formula & space group & system & theory & remark & result \\
\hline
wurtzite gallium(III) nitride & P6$_3$mc, hexagonal & Rh replacing Ga, 1E20 defects/cc, defect charge +2, free-carrier scattering off & HSE06 (partly with r²SCAN force constants) + T-matrix and Boltzmann transport & the same calculation in r2SCAN missed its lab check on dopants that give free carriers; from a small supercell, whose images affect the defect strongly & mean phonon-defect scattering rate from the mass change alone (1 THz) 0.010 ns⁻¹; mean phonon-defect scattering rate from the mass change alone (1.5 THz) 0.056 ns⁻¹; mean phonon-defect scattering rate from the mass change alone (2 THz) 0.20 ns⁻¹; mean phonon-defect scattering rate from the mass change alone (3 THz) 1.6 ns⁻¹; mean phonon-defect scattering rate from the mass change alone (4 THz) 14 ns⁻¹; mean phonon-defect scattering rate from the mass change alone (6 THz) 15 ns⁻¹ \\
4-atom Mo cluster on CH$_3$-covered Si(111) with full coverage of one CH$_3$ on each top-layer Si atom & - & without surface reaction & rev-vdW-DF2 & the same calculation in r2SCAN+rVV10 missed its lab check; may include a change of the surface itself; rests on an intact structure that is metastable against reacting with the surface & energy of the heaped or upright form less the flat-lying form -0.39 eV \\
baddeleyite-type hafnia & - & complex of a H interstitial and a H interstitial, charge +1, spin 1/2, about C1 symmetry, nucleus: Hf with 7 O at 2.06 to 2.25 Å, 3.2 Å from the atom with the most spin & HSE & hardly checked against measurements for such a metal; this charge is never the stable one; the orbital term is left out, and may be large; the isotropic part lacks core polarization & principal ¹⁷⁷Hf hyperfine value (smallest in size) -8.26 MHz; principal ¹⁷⁷Hf hyperfine value (middle in size) -23.6 MHz; principal ¹⁷⁷Hf hyperfine value (largest in size) -25.9 MHz \\
Kr–Ba pair (neutral atoms, isolated) & - & lowest electronic state found, classical scattering, repulsive part of the potential, vs. center-of-mass energy & scalar-relativistic PBE0 & not checked against measurements & momentum-transfer cross section (at 100 eV) 6.03 Å²; momentum-transfer cross section (at 300 eV) 3.56 Å²; momentum-transfer cross section (at 1000 eV) 1.87 Å²; momentum-transfer cross section (at 3000 eV) 0.981 Å² \\
InGaZnO$_4$ (amorphous, quench rate = 3 K/ps) & - & Zn atom (bonded to 4 O; 2.73 Å from the defect) at an O vacancy holding one H (charge -1; as H on metal; the missing O was bonded to 2 In and 1 Zn; nearest metals In at 1.8 Å, In at 1.8 Å, Zn at 2.0 Å, Ga at 3.0 Å and Ga at 3.4 Å) & HSE06 on r²SCAN geometries & such values missed their lab check; a learned potential made the glass; metals trap two of the electrons, and in HSE06 such forms are almost never as stable as charge +1 & quadrupole coupling C_Q of ⁶⁷Zn 35.3 MHz \\
amorphous Si$_3$N$_4$ surface with 4.3 NH$_2$ nm⁻² and 4.3 NH nm⁻² & - & dicarbonyl(methylcyclopentadienyl)(nitrosyl)molybdenum adsorbed on a full inhibitor layer of acetic acid (bound by AcOH + NH2* → C2H3O2* + NH3; 4.3 per nm²), 1.16 nm² surface unit cell & HSE06-D3(BJ)//r²SCAN+rVV10 & not checked against measurements; one patch of a glass that a learned potential made; the slab has a lower form & molecular adsorption energy (negative if bound) -0.88 eV \\
A-lanthana & - & N interstitial, ground-state configuration along the migration path & GGA-PBEsol & not checked against measurements & relaxation volume (charge -3, Fermi level at the valence band top) 15.2 Å³; relaxation volume (charge -3, Fermi level at the conduction band bottom) 14.2 Å³ \\
gaseous PtO2 & - & name: platinum dioxide & r²SCAN-D4//ωB97X-D3(BJ) & not checked against measurements; the double hybrid and the other functionals disagree & vertical ionization energy 11.40 eV; anion vertical detachment energy 2.93 eV \\
SiOCH model surface of methylated a-SiO$_2$ (2.8 Si-CH$_3$/nm², 1.4 OH/nm²) & - & reaction [C2H3O2]* + Ru(EtCp)(dmpd) → dmpd* + [C2H3O2]Ru(EtCp) (Ru(EtCp)(dmpd) = (2,4-dimethylpentadienyl)(ethylcyclopentadienyl)ruthenium) at a full inhibitor layer of acetic acid (bound by AcOH + OH* → C2H3O2* + H2O; 0.7 per nm²), 1.45 nm² slab cell, gas phase at 10 Pa & transition-state theory on HSE06-D3(BJ)//r²SCAN+rVV10 & not checked against measurements; a higher saddle may lie on the way; from a constrained structure, not a true saddle; one patch of a glass that a learned potential made; the slab may have a lower form; with estimated vibrations & log10 of the net rate per site in s⁻¹, ignoring competing reactions (150 °C) -44.0; log10 of the net rate per site in s⁻¹, ignoring competing reactions (250 °C) -36.0; log10 of the net rate per site in s⁻¹, ignoring competing reactions (350 °C) -30.5 \\
clean amorphous Al$_2$O$_3$ surface & - & surface Al atom (bonded to 4 O, and to Cl of the adsorbate; 1.0 Å below the adsorbate-free surface's top heavy atom) beside reacted SiCl4 (split into Cl2Si (on O) and 2 × Cl (on Al)), coverage 0.90 × 10¹⁴ cm⁻² & PBEsol ΔSCF on r²SCAN+rVV10 geometries & its lab check passed, but had no case like this; one small patch, and a learned potential made the glass; other products may be lower & core-level Al 2p3/2 binding-energy shift (relative to the substrate's own line) 0.70 eV \\
loss of F⁻ from CF$_3$CN on gas-phase electron attachment to leave neutral CF$_2$CN & - & parent molecule: trifluoroacetonitrile & r²SCAN-D4//ωB97X-D3(BJ) & not checked against measurements & thermochemical threshold energy at 0 K 1.49 eV \\
an O vacancy with added H near the interface of Al2O3 on Si(001) & - & 0.2 Å into the amorphous Al2O3 from interface 1, the upper (001) face of Si against Al2O3 & HSE & one site in one model; its depth differs with its charge; this method missed its lab check & transition level above valence band of Si (+1/-1) 0.87 eV \\
Ru(0001), with a quarter layer of O in hcp hollows (2×2) & - & Mo atom (bonded to 6 F, and to O of the surface) of intact adsorbed MoF6, coverage 0.99 per nm² & PBEsol ΔSCF on r²SCAN+rVV10 geometries & not checked against measurements; partly dissociated, with a bond stretched by over 18%; less sure for a transition metal in a compound & core-level Mo 3d5/2 binding-energy shift (relative to Mo bonded to 6 F in gaseous MoF6, after adding the adsorbate-free surface's work function) -6.98 eV \\
amorphous 5:1:3 indium-gallium-zinc oxide & - & O atom (bonded to 3 In at 2.12 to 2.26 Å), melt-quench model no. 2, without defects & LAK on r²SCAN geometries & such values missed their lab check; a learned potential made the glass & quadrupole coupling C_Q of ¹⁷O 5.93 MHz \\
the hcp Ru(0001) / 2 atomic planes of rock-salt TiN(001) / hcp Ru(0001) junction & - & listed from the bottom up, matched at 16:11:16 surface cells, strained by up to 2.1%, each crystal's close-packed rows turned from the last one's by 4° then 4° & r²SCAN & an idealized interface & net Bader charge per area of the lower Ru -1.5 e/nm²; net Bader charge per area of the TiN 3.0 e/nm²; net Bader charge per area of the upper Ru -1.5 e/nm² \\
the gas-phase dissociative electron attachment e⁻ + InCl2I → InClI⁻ + Cl & - & - & PBE0-D3(BJ)//ωB97X-D3(BJ) & not checked against measurements & thermochemical threshold energy at 0 K 0.36 eV \\
polar orthorhombic (Pca21) Hf0.5Zr0.5O2 with Pb on 6.25% of the cation sites and compensating vacancies on 3.12% of the O sites & - & stress-free, one quasi-random Hf15Zr15Pb2O62 cell, uniform polarization reversal with oxygen crossing the cation planes, through Pbcm & GGA-PBEsol & the same calculation in r2SCAN+rVV10 missed its lab check; real films switch at far lower fields & intrinsic coercive field from the path's steepest slope (forward) 15.6 MV/cm; intrinsic coercive field from the path's steepest slope (backward) 15.6 MV/cm \\
an O vacancy near the interface of SiO2 on Si(001) (model 2) & - & 1.4 Å into the amorphous SiO2 from interface 1, total charge +1, reaction: Si-H-Si → Si-Si + H on a nearby anion & r²SCAN + transition-state theory with a kT/h prefactor & one path at one site in one model; not checked against measurements & log10 of the zero-point-corrected forward rate per second (at 125 °C) -11.8; log10 of the zero-point-corrected forward rate per second (at 400 °C) -1.5; log10 of the zero-point-corrected reverse rate per second (at 125 °C) -3.6; log10 of the zero-point-corrected reverse rate per second (at 400 °C) 3.4 \\
shorted metal-ferroelectric-metal structure of Pca2_1 Hf$_{0.5}$Zr$_{0.5}$O$_2$(001) with Ag(111) as top and bottom electrodes & - & 8 cation layers, ordered alloy, fcc Ag strained to match the film, abrupt interfaces, single domain, polarization referenced to cubic fluorite, layers numbered along the polarization direction & r²SCAN+rVV10 & not checked against measurements & density of states at the Fermi level in cation plane 7 0.0043 per eV per cation; density of states at the Fermi level in cation plane 8 0.081 per eV per cation \\
Y-doped wurtzite Ga$_{0.75}$Sc$_{0.25}$N with Y on 12.5% of cation sites & - & stress-free, Ga$_{30}$Sc$_{12}$Y$_6$N$_{48}$ SQS supercell, one configuration, monodomain & GGA-PBEsol & not checked against measurements & elastic constant C11 246 GPa; elastic constant C12 137 GPa; elastic constant C13 117 GPa; elastic constant C33 186 GPa; elastic constant C44 71 GPa \\
gas-phase reaction MgCl(NiPr2) → MgCl + NiPr2 & - & - & PBE0-D3(BJ) & - & Mg-N distance to the leaving ligand in the reactant 1.897 Å; total Wiberg-Mayer bond order to the leaving ligand 0.40; relaxed force constant of the bond that breaks 264 N/m; Bader charge on the leaving ligand in the reactant -0.82 e; electronic dissociation energy to unrelaxed fragments 297 kJ/mol \\
amorphous InGaO_x (In/Ga = 1/1) & - & Ga atom (bonded to 6 O at 1.86 to 2.15 Å), melt-quench model no. 3, without defects & LAK on r²SCAN geometries & such values missed their lab check; a learned potential made the glass & quadrupole coupling C_Q of ⁷¹Ga -24.0 MHz \\
Mo(110) with 3.6×10¹⁴ F/cm² on its terrace & - & etch step *MoF3 + *F → MoF4(g) (the Mo is an adatom, and takes F from the terrace), surface unit cell of 1.12 nm² & transition-state theory on RPBE//r²SCAN+rVV10 & not checked against measurements; a structure isn't fully relaxed; the products lie above the transition state & log10 of the rate constant of crossing the barrier in s⁻¹ (25 °C) 8.6; log10 of the rate constant of crossing the barrier in s⁻¹ (250 °C) 10.4; log10 of the rate constant of crossing the barrier in s⁻¹ (600 °C) 11.3 \\
H interstitial in amorphous In-Ga-O (In:Ga = 2:1) & - & number of atoms: 180, sample index: 6 & HSE & a learned potential made the glass; not checked against measurements; the RPA puts such levels lower in energy & transition level below conduction band (+1/-1, between each charge's most stable site, counting only the hydride at -1) -1.04 eV; transition level below conduction band (+1/-1, between each charge's most stable site) -0.53 eV \\
SiH$_2$OCH(CH$_2$N(CH$_3$)$_2$)(CH$_3$)* dissociation to SiH$_2$* + dmap* over NiSi(111) (Ni/Si termination) & - & dmap: 1-dimethylamino-2-propoxide & r²SCAN+rVV10//rev-vdW-DF2 & the same calculation in rev-vdW-DF2 missed its lab check & activation barrier from the adsorbed reactant 0.14 eV \\
CCHCH$_2$CH(O)CHC* → CCHCH(O)CH$_2$CC* + H* on W(110) & - & - & optB88-vdW//rev-vdW-DF2 & the same calculation in rev-vdW-DF2 missed its lab check & activation barrier from the adsorbed reactant 0.60 eV \\
formation of SiCl$_3$* and an adsorbed hydrogen atom from SiHCl$_3$* on silicon-terminated C49-type TiSi$_2$(021) (Miller indices for a < c < b) & - & - & rev-vdW-DF2 & this method missed its lab check & activation barrier from the adsorbed reactant 0.18 eV; energy of the transition state relative to the gas-phase reactant -0.16 eV \\
OH(ads) on Ni(111) & - & 0.85 nm² surface supercell & RPBE//rev-vdW-DF2 & not checked against measurements; at best metastable in rev-vdW-DF2 & mean formation energy per adsorbate (14.2 per nm², against H2O(g) and H2(g)) 0.64 eV; mean formation energy per adsorbate (15.3 per nm², against H2O(g) and H2(g)) 0.79 eV \\
the reaction SiHN(CH3)2* → N(CH3)2* + SiH* on Si-terminated NbSi2(10-12) & - & - & r²SCAN+rVV10//rev-vdW-DF2 & the same calculation in rev-vdW-DF2 missed its lab check; the barrier may be too low, as DFT didn't follow the whole path & activation barrier from the adsorbed reactant 0.33 eV \\
tausonite (STO) & - & B replacing Ti & r²SCAN & - & Bader charge of the B atom (defect charge +3) 2.41 e; Bader charge of the B atom (defect charge -1) 2.40 e \\
β-gallium(III) oxide & C2/m, monoclinic & complex of a H interstitial and an O vacancy defect, O site with 3 Ga ligands, mean bond length 1.91 Å, net spin moment 0 μB when the charge is +3 and 1 μB when it is +2, metastable geometry at charge +3 & DD-r²SCAN & it has rearranged away from the named sites; one charge is never the lowest (negative U); the pair isn't bound at some charges; such values missed their lab check & vertical photoionization energy (electron release from charge +2) 4.53 eV \\
amorphous GaZnO_x (Ga/Zn = 5/1) & - & O atom (bonded to 2 Ga and 1 Zn at 1.84 to 2.08 Å), melt-quench model no. 2, without defects & r²SCAN & such values missed their lab check; a learned potential made the glass & quadrupole coupling C_Q of ¹⁷O 3.47 MHz; field-gradient asymmetry η 0.83 \\